At the r2SCAN level, an In atom (bonded to 5 O at 2.04 to 2.29 Å) in amorphous In-Zn oxide (In:Zn = 5:1) (defect-free, quenched sample 4) (remark: such values missed their lab check, which had only other elements; a learned potential made the glass) shows a quadrupole coupling C_Q of ¹¹⁵In of -192 MHz and a field-gradient asymmetry η of 0.71.